crystal  case  functional  remark  result
gaseous Si(NCO)3⁻  singlet, anion of: tris(isocyanato)silicon  ωB97X-D3(BJ)  -  Si-N distance (center to ligand) 1.816 Å; N-Si-N angle 96 degrees
amorphous In-Ga oxide (In:Ga = 3:1)  O atom (bonded to 1 In and 2 Ga at 1.87 to 2.10 Å), defect-free, quenched sample 2  r2SCAN with semicore states  such values missed their lab check; a learned potential made the glass  quadrupole coupling C_Q of ¹⁷O 5.90 MHz
HfO2/Si(001) interface with a nearby oxygen vacancy  2.7 Å into the amorphous HfO2 from interface 1, the upper (001) face of Si against HfO2, at a site bonded to 3 Hf  r²SCAN  one site in one model; a nearby site is lower; a lower state of another sort isn't counted; not converged with the cell's size; a lower structure may be missing; the same calculation in HSE06 missed its lab check  effective correlation energy U (charge +1) -0.26 eV
aqueous half-reaction [Pt(OH)3(H2O)3]⁺ + 2 H⁺ + 2 e⁻ ⇌ [Pt(OH)(H2O)3]⁺ + 2 H2O  -  r2SCAN-D4/SMD//B3LYP-D4 with no outer waters  the same calculation in ωB97M-V/SMD missed its lab check; the method's mean absolute error on like measurements is 0.26 V  standard reduction potential vs SHE 0.75 V
F on O's site in amorphous In-Ga-Zn oxide (In:Ga:Zn = 1:1:2)  at an O site originally bonded to Zn at 1.97 Å, Zn at 2.07 Å, In at 2.13 Å, In at 2.29 Å  DD-PBE0  a learned potential made the glass; not checked against measurements; one site in one model  reaction energy of filling the O vacancy (negative if favourable) (from ½F2, charge 0 when empty and +1 when filled, Fermi level at the conduction band minimum) -4.00 eV; reaction energy of filling the O vacancy (negative if favourable) (from ½F2, charge +2 when empty and +1 when filled, Fermi level at the conduction band minimum) -5.72 eV
the gas-phase reaction [GaH2Et]2 → 2 GaH2Et  -  CCSD(T)//PBE0-D3(BJ)  not checked against measurements  dissociation enthalpy at 298 K 109.9 kJ/mol
reaction Ru(acac)2(CO)2(g) + 2 SiH(CH3)3(g) → Ru(s) + 2 SiH3OC(CH3)(CHC(CH3)(O))(g) + 7/2 C2H4(g) + CO2(g)  acac: acetylacetonate  ωB97M(2) with measured sublimation enthalpies  the same calculation in ωB97M-V missed its lab check  reaction enthalpy at 298 K 4.90 eV
wurtzite ZnO with Sr on 4.17% of the cation sites  stress-free, one quasi-random Zn46Sr2O48 cell  r2SCAN+rVV10  -  mean Born effective charge of Zn (perpendicular to c) 2.08 e; mean Born effective charge of Zn (along c) 2.13 e; mean Born effective charge of Sr (perpendicular to c) 2.41 e; mean Born effective charge of Sr (along c) 2.48 e; mean Born effective charge of O (perpendicular to c) -2.09 e; mean Born effective charge of O (along c) -2.14 e
Ca + Sr system (two neutral atoms in free space)  lowest electronic state found, head-on collision, by centre-of-mass energy  scalar-relativistic PBE0  not checked against measurements  distance of closest approach (at 1 eV) 2.954 Å; distance of closest approach (at 3 eV) 2.303 Å; distance of closest approach (at 10 eV) 1.798 Å; distance of closest approach (at 30 eV) 1.442 Å; distance of closest approach (at 100 eV) 1.092 Å; distance of closest approach (at 300 eV) 0.818 Å
a-InGaZnO (In:Ga:Zn = 2:1:1)  Ga atom (neighbours O at 1.83, 1.87, 1.88 and 1.92 Å; nearest metal Ga at 2.73 Å; 2.25 Å from the defect) at an O vacancy (charge +2; the missing O was bonded to 2 Ga and 1 Zn; nearest metals Zn at 2.0 Å, Ga at 2.2 Å, Ga at 2.3 Å, Ga at 2.5 Å and Ga at 3.3 Å)  r2SCAN ΔSCF  not checked against measurements; a learned potential made the glass; without the cell's charged background, about 0.2 eV higher per unit of positive charge  core-level Ga 2p binding-energy shift (relative to its element's mean in the defect-free film) 0.94 eV
the second transition state in the aqueous cleavage of the Si-N bond of SiH-NH at a corner of the cage Si4(NH)6, whose other corners bear H (a cluster model of silicon nitride) by HF with H3O⁺  3 further explicit waters, etchant at 1 mol/L, its parts already together, associative path; at this point: Si-N breaks  ωB97M-V/SMD//B3LYP-D4  -  Si-N Wiberg bond order (bond to the leaving group) 0.20; intrinsic atomic orbital charge on the central Si 1.58 e; intrinsic atomic orbital charge on the leaving N -0.99 e
a-GaZnO (Ga:Zn = 5:1)  Zn atom (bonded to 3 O; to 4 O without the defect; 3.97 Å from the defect) at an O vacancy holding one H (charge +1; as H on metal; the missing O was bonded to 3 Ga; nearest metals Ga at 1.7 Å, Ga at 1.8 Å, Ga at 2.2 Å, Ga at 3.5 Å and Ga at 3.5 Å)  r²SCAN  not checked against measurements; a learned potential made the glass; without the cell's charged background, about 0.2 eV higher per unit of positive charge; with the core hole its sign may differ  initial-state Zn 1s binding-energy shift (relative to its element's mean in the defect-free film) 0.41 eV; initial-state Zn 1s binding-energy shift (relative to the same atom without the defect) 0.47 eV